trigonal BaRh2O6 (space group P-31m) was studied in DFT (PBEsol), where its density of states within about 0.2 eV of the Fermi energy equals 0.685 states/eV per atom, its Voigt–Reuss–Hill shear modulus equals 33.48 GPa, its aggregate Young's modulus Y (VRH) equals 89.69 GPa, its c11 equals 198.7 GPa, its c12 equals 122.0 GPa and its c13 equals 51.61 GPa.
orthorhombic BaCu4As2 (space group Cmmm) (+1.2% biaxial strain in the (100) plane) was studied in DFT (LDA), where its density of states within about 0.2 eV of the Fermi energy equals 0.373 states/eV per atom.
WMo3N4 (space group Pmm2) was studied in MS2, where its density of states within about 0.2 eV of the Fermi energy equals 0.536 states/eV per atom.
Within LAK, orthorhombic Hf2Mo (space group Cmcm) (-1% uniaxial strain along [010]) is found to have a density of states within about 0.2 eV of the Fermi energy of 0.995 states/eV per atom.
Within r2SCAN+rVV10, LaCuRhGe2 (space group I-4m2) is found to have a density of states within about 0.2 eV of the Fermi energy of 0.658 states/eV per atom.
Within DFT (LDA), tetragonal WCo2Ni (space group P4/mmm) (remark: doubtful: the average over energy may be far from the value at the Fermi level itself, and can even change the other way) is found to have a density of states within about 0.2 eV of the Fermi energy of 0.524 states/eV per atom.
Within hybrid DFT (HSE06), trigonal HfTi3Al2 (space group P-3m1) is found to have a density of states within about 0.2 eV of the Fermi energy of 0.710 states/eV per atom.
hexagonal Pd6Ge2Si (space group P-62m) was studied in DFT (r2SCAN), where its density of states within about 0.2 eV of the Fermi energy equals 0.215 states/eV per atom.
orthorhombic NbWO4 (space group Cmmm) was studied in DFT (PBEsol), where its density of states within about 0.2 eV of the Fermi energy equals 0.495 states/eV per atom, its Voigt–Reuss–Hill shear modulus equals 124.9 GPa, its aggregate Young's modulus Y (VRH) equals 325.9 GPa, its polycrystalline Poisson's ratio ν (Hill average) equals 0.305, its isotropic aggregate VP equals 7.305 km/s and its speed of sound (shear waves, polycrystal) equals 3.869 km/s.
Within DFT (r2SCAN), cubic IrRhAgGa (space group F-43m) (on the lattice of IrRhZnGa) is found to have a density of states within about 0.2 eV of the Fermi energy of 0.842 states/eV per atom and a mean Fermi velocity ⟨vF⟩ of 4.196 10⁵ m/s.
RuAu3 (space group Pm-3m) (on the lattice of RuPt3) was studied in HISS+SOC, where its density of states within about 0.2 eV of the Fermi energy equals 0.801 states/eV per atom and its mean Fermi velocity ⟨vF⟩ equals 3.531 10⁵ m/s.
trigonal HfZrS3Te (space group P3m1) (-0.75% biaxial strain in the (0001) plane) was studied in LAK, where its density of states within about 0.2 eV of the Fermi energy equals 0.190 states/eV per atom.
trigonal Pt3SeS3Te2 (space group P3m1) (+1.2% biaxial strain in the (0001) plane) was studied in r2SCAN+D3(BJ), where its density of states within about 0.2 eV of the Fermi energy equals 0.365 states/eV per atom, its energy relative to the unstrained structure equals 3.227 meV/atom and its average of the two in-plane principal stresses (tension taken as positive) equals 2.050 GPa.
Within DFT (PBEsol), CsCl-type VRu (+3% biaxial strain in the (110) plane, other dimensions held) is found to have a density of states within about 0.2 eV of the Fermi energy of 1.807 states/eV per atom, a mean Fermi velocity ⟨vF⟩ of 2.712 10⁵ m/s, an energy relative to the unstrained structure of 41.95 meV/atom and an average of the two in-plane principal stresses (tension taken as positive) of 15.68 GPa.
MgTi (space group P-6m2) was studied in optB88-vdW, where its density of states within about 0.2 eV of the Fermi energy equals 0.812 states/eV per atom.
Within MS-PBEl, orthorhombic Nb2TiMo (space group Cmm2) (on the lattice of Nb2WMo) is found to have a density of states within about 0.2 eV of the Fermi energy of 1.277 states/eV per atom and a mean Fermi velocity ⟨vF⟩ of 3.469 10⁵ m/s.
Within DFT (PBEsol), cubic HfRuCoAl (space group F-43m) (on the lattice of HfRuIrAl) is found to have a density of states within about 0.2 eV of the Fermi energy of 0.125 states/eV per atom and a maximum local spin moment of 0.000 μB.
MgHg2S3 (space group Immm) (on the lattice of MgCd2S3) was studied in r2SCAN+SOC, where its density of states within about 0.2 eV of the Fermi energy equals 0.230 states/eV per atom.
Within OFR2, tetragonal MgMnPt4Au2N2 (space group I4/mmm) (remark: not the ground state) is found to have a density of states within about 0.2 eV of the Fermi energy of 0.372 states/eV per atom, a near-EF spin polarization of -2.86 % and a maximum local spin moment of 3.457 μB.
Within AM05, tetragonal MgMnCo4Au2N2 (space group I4/mmm) is found to have a density of states within about 0.2 eV of the Fermi energy of 0.919 states/eV per atom, a near-EF spin polarization of -44.53 % and a maximum local spin moment of 2.980 μB.
Within DFT (r2SCAN), tetragonal TaMoVCrC2 (space group P4mm) (+1% uniaxial strain along [110]) is found to have a density of states within about 0.2 eV of the Fermi energy of 0.499 states/eV per atom, an energy relative to the unstrained structure of 1.937 meV/atom and a σ (uniaxial, tension positive) of 5.479 GPa.
ScZrRu2 (space group Fm-3m) was studied in DFT (LDA), where its density of states within about 0.2 eV of the Fermi energy equals 0.392 states/eV per atom and its mean Fermi velocity ⟨vF⟩ equals 7.026 10⁵ m/s.
Within DFT (r2SCAN), YCuSi (space group P-62m) is found to have a density of states within about 0.2 eV of the Fermi energy of 0.138 states/eV per atom.
Within hybrid DFT (HSE06), Hf2Ta2CN3 (space group Cmmm) (on the lattice of Hf2Zr2CN3) is found to have a density of states within about 0.2 eV of the Fermi energy of 0.273 states/eV per atom.
Within r2SCAN+SOC, TaV2SiC4 (space group P3m1) (+2% biaxial strain in the (10-10) plane, other dimensions held) is found to have a density of states within about 0.2 eV of the Fermi energy of 0.598 states/eV per atom, an energy relative to the unstrained structure of 14.12 meV/atom and an average of the two in-plane principal stresses (tension taken as positive) of 9.160 GPa.
orthorhombic LaRu2RhB2 (space group Cmmm) was studied in DFT (LDA), where its density of states within about 0.2 eV of the Fermi energy equals 0.506 states/eV per atom.
Ta2Nb2CN (space group Imm2) (on the lattice of Ta2Mo2CN) was studied in DFT (PBEsol), where its density of states within about 0.2 eV of the Fermi energy equals 0.737 states/eV per atom, its Drude plasma energy ħω_p averaged over directions equals 4.077 eV and its direction-averaged ρλ equals 10.15 10⁻¹⁶ Ω m².
Within MS-B86bl, trigonal CV2 (space group P-3m1) (-1.2% uniaxial strain along [11-20]) is found to have a density of states within about 0.2 eV of the Fermi energy of 0.420 states/eV per atom, an energy relative to the unstrained structure of 1.697 meV/atom and a σ (uniaxial, tension positive) of -4.600 GPa.
Within SOGGA, V5RhZn2 (space group P-4m2) is found to have a density of states within about 0.2 eV of the Fermi energy of 1.250 states/eV per atom.
Within DFT (r2SCAN), orthorhombic CoNiPd (space group Imm2) is found to have a density of states within about 0.2 eV of the Fermi energy of 0.703 states/eV per atom, a mean Fermi velocity ⟨vF⟩ of 3.947 10⁵ m/s, a near-EF spin polarization of -64.05 % and a maximum local spin moment of 2.143 μB.
Within DFT (r2SCAN), rhombohedral Hf2VMo2 (space group R-3m) (+1.2% uniaxial strain along [11-20]) is found to have a density of states within about 0.2 eV of the Fermi energy of 1.031 states/eV per atom, an energy relative to the unstrained structure of 0.838 meV/atom and a σ (uniaxial, tension positive) of 1.373 GPa.
ZrBiSe (space group Immm) was studied in LDA (VWN), where its density of states within about 0.2 eV of the Fermi energy equals 0.247 states/eV per atom.